Crystal	Space group	Case	Functional	Remark	Result
Ta5Nb4	Fmmm, orthorhombic	-	MS-B86bl	doubtful: it includes the strain energy of another functional's geometry	heat of formation 0.00 eV atom⁻¹
Sc2Cu2Si3	P2_1/m, monoclinic	neutral vacant Si site (Va_Si) (6-fold site), 28-atom cell	r2SCAN	-	N(E) within ~0.4 eV of E_F 0.321 states/eV per atom
SnZrBr6(11-20) surface	R-3, rhombohedral	13.6 Å film	HISS	doubtful: the cells may differ in a second way, such as a distortion that only some of them made, so their differences needn't come from the stated change	valence band maximum below the vacuum level 7.77 eV
ZrTiI4	-	vanadium replacing Zr in a sheet, 1 in 6	HSE06	-	CBM depth below vacuum 3.47 eV